| compound | case | functional | remark | result |
|---|---|---|---|---|
| wz-GaN:Ca,Sn with 8.33% Ca and 8.33% Sn as percentages of all cation sites | zero external stress, random alloy modelled by one Ga40Ca4Sn4N48 SQS, no domain walls | DFT-r2SCAN | not checked against measurements | piezoelectric tensor component e33 0.96 C/m2; piezoelectric tensor component e31 -0.44 C/m2; piezoelectric tensor component e15 -0.33 C/m2; e31,f piezoelectric coefficient of a substrate-clamped film -0.74 C/m2 |
| wz-AlN:Li,Hf with 4.17% Li and 8.33% Hf as percentages of all cation sites | zero external stress, random alloy modelled by one Al42Hf4Li2N48 SQS, no domain walls | DFT-r2SCAN | not checked against measurements | piezoelectric tensor component e33 1.76 C/m2; piezoelectric tensor component e31 -0.61 C/m2; piezoelectric tensor component e15 -0.29 C/m2; e31,f piezoelectric coefficient of a substrate-clamped film -1.25 C/m2 |
| wz-GaN:Zn,Zr with 16.7% Zn and 16.7% Zr as percentages of all cation sites | (0001) monodomain film, in-plane biaxial strain +2%, a single quasi-random Ga32Zn8Zr8N48 configuration | DFT-PBEsol | not checked against measurements | piezoelectric tensor component e33 2.33 C/m2; piezoelectric tensor component e31 -0.34 C/m2; piezoelectric tensor component e15 -0.17 C/m2; e31,f piezoelectric coefficient of a substrate-clamped film -1.43 C/m2 |
| Si-doped wurtzite AlN with Si on 6.25% of cation sites and charge-compensating vacancies on 2.08% of cation sites | (0001) monodomain film, in-plane biaxial strain 0%, a single quasi-random Al44Si3N48 configuration | DFT-r2SCAN | not checked against measurements | piezoelectric tensor component e33 1.46 C/m2; piezoelectric tensor component e31 -0.56 C/m2; piezoelectric tensor component e15 -0.31 C/m2; e31,f piezoelectric coefficient of a substrate-clamped film -0.96 C/m2 |
| Pca21-phase ZrO2 doped with 6.25% Al and 3.12% Si (cation-site basis) and containing 1.56% compensating O vacancies (O-site basis) | zero stress, single Zr29Al2SiO63 SQS, single domain, axis 1 ∥ long axis, axis 3 ∥ P (fluorite reference) | DFT (LDA) | not checked against measurements; the polar phase is strongly distorted | piezoelectric tensor component e33 -1.68 C/m2; piezoelectric tensor component e31 -0.72 C/m2; piezoelectric tensor component e32 -1.94 C/m2; piezoelectric tensor component e15 -0.25 C/m2; piezoelectric tensor component e24 1.00 C/m2 |
| wurtzite ZnO with 16.7% Ca on the cation sublattice | zero external stress, random alloy modelled by one Zn40Ca8O48 SQS, no domain walls | DFT-PBEsol | not checked against measurements | piezoelectric tensor component e33 1.49 C/m2; piezoelectric tensor component e31 -0.62 C/m2; piezoelectric tensor component e15 -0.44 C/m2; e31,f piezoelectric coefficient of a substrate-clamped film -1.60 C/m2 |
| Hf0.5Zr0.5O2 (Pca2₁) doped with Ti at 6.25% of the cation sublattice | zero stress, single Hf15Zr15Ti2O64 SQS, single domain, axis 1 ∥ long axis, axis 3 ∥ P (fluorite reference) | DFT (LDA) | not checked against measurements | piezoelectric tensor component e33 -1.69 C/m2; piezoelectric tensor component e31 -1.61 C/m2; piezoelectric tensor component e32 -1.71 C/m2; piezoelectric tensor component e15 -0.28 C/m2; piezoelectric tensor component e24 0.80 C/m2 |
| wurtzite Al0.83Sc0.17N with 16.7% Lu on the cation sublattice | zero external stress, random alloy modelled by one Al32Sc8Lu8N48 SQS, no domain walls | DFT-HSE06 | not checked against measurements | piezoelectric tensor component e33 2.29 C/m2; piezoelectric tensor component e31 -0.71 C/m2; piezoelectric tensor component e15 -0.28 C/m2; e31,f piezoelectric coefficient of a substrate-clamped film -2.05 C/m2 |
| wurtzite AlN with Ca on 25% of the cation sites and Zr on 25% of the cation sites | stress-free, one quasi-random Al24Ca12Zr12N48 cell, single domain | DFT (LDA) | not checked against measurements | piezoelectric tensor component e33 3.29 C/m2; piezoelectric tensor component e31 -0.52 C/m2; piezoelectric tensor component e15 -0.31 C/m2; e31,f piezoelectric coefficient of a substrate-clamped film -3.31 C/m2 |
| wurtzite AlN with Ca on 4.17% of the cation sites and Ti on 4.17% of the cation sites | stress-free, one quasi-random Al44Ca2Ti2N48 cell, single domain | DFT-r2SCAN | not checked against measurements | piezoelectric tensor component e33 1.57 C/m2; piezoelectric tensor component e31 -0.56 C/m2; piezoelectric tensor component e15 -0.29 C/m2; e31,f piezoelectric coefficient of a substrate-clamped film -1.09 C/m2 |
| Ce-doped wurtzite Zn0.67Mg0.33O with Ce on 2.08% of cation sites and charge-compensating vacancies on 2.08% of cation sites | zero external stress, random alloy modelled by one Zn30Mg16CeO48 SQS, no domain walls | r²SCAN+rVV10 | not checked against measurements | piezoelectric tensor component e33 1.56 C/m2; piezoelectric tensor component e31 -0.50 C/m2; piezoelectric tensor component e15 -0.35 C/m2; e31,f piezoelectric coefficient of a substrate-clamped film -1.32 C/m2 |
| polar orthorhombic (Pca21) ZrO2 with Sr on 3.12% of the cation sites and Ta on 6.25% of the cation sites | stress-free, one quasi-random Zr29Ta2SrO64 cell, single domain, axis 1 the long one and 3 along the polarization as counted from fluorite | DFT-HSE06 | not checked against measurements | piezoelectric tensor component e33 -1.44 C/m2; piezoelectric tensor component e31 -2.27 C/m2; piezoelectric tensor component e32 -1.80 C/m2; piezoelectric tensor component e15 -0.32 C/m2; piezoelectric tensor component e24 0.70 C/m2 |
| ZrO2 (Pca2₁) doped with Sn at 18.8% of the cation sublattice | zero stress, single Zr26Sn6O64 SQS, single domain, axis 1 ∥ long axis, axis 3 ∥ P (fluorite reference) | DFT (LDA) | not checked against measurements | piezoelectric tensor component e33 -2.64 C/m2; piezoelectric tensor component e31 -2.91 C/m2; piezoelectric tensor component e32 -2.22 C/m2; piezoelectric tensor component e15 -0.40 C/m2; piezoelectric tensor component e24 0.45 C/m2 |
| wz-GaN:Ca,Ta with 33.3% Ca and 16.7% Ta as percentages of all cation sites | zero external stress, random alloy modelled by one Ga24Ca16Ta8N48 SQS, no domain walls | DFT-PBEsol | not checked against measurements; functionals disagree widely | piezoelectric tensor component e33 1.19 C/m2 |
| wz-AlN:Li,Ta with 8.33% Li and 8.33% Ta as percentages of all cation sites | zero external stress, random alloy modelled by one Al40Li4Ta4N48 SQS, no domain walls | DFT-PBEsol | not checked against measurements | piezoelectric tensor component e33 2.39 C/m2; piezoelectric tensor component e31 -0.70 C/m2; piezoelectric tensor component e15 -0.27 C/m2; e31,f piezoelectric coefficient of a substrate-clamped film -1.91 C/m2 |
| wurtzite AlN with 8.33% In on the cation sublattice | (0001) monodomain film, in-plane biaxial strain +3%, a single quasi-random Al44In4N48 configuration | DFT-r2SCAN | not checked against measurements | piezoelectric tensor component e33 1.98 C/m2; piezoelectric tensor component e31 -0.40 C/m2; piezoelectric tensor component e15 -0.13 C/m2; e31,f piezoelectric coefficient of a substrate-clamped film -1.09 C/m2 |